First-principles data

crystal  space group  system  functional  remark  result
TiPdP(001) surface  Pnma, #62  14.6 Å film  MS-B86bl  doubtful: it includes the strain energy of another functional's geometry  surface energy σ 1.7 J/m2
yttrium tantalate(100) surface  Pmn21, #31  7.1 Å film  HSE06  -  nearest-neighbor distance averaged over all atoms 1.922 Å; slab thickness between the outermost nuclei 7.171 Å; minimum distance between any two atoms 1.785 Å
MoPdRh7  Imm2, #44  -  r2SCAN-L  -  calculated electronic band gap 0.0 eV
SnGe14C  P3m1, #156  neutral missing tin atom, 64-atom cell, from the pure elements  LDA  doubtful: it includes the strain energy of another functional's geometry  formation energy E_f 2.0 eV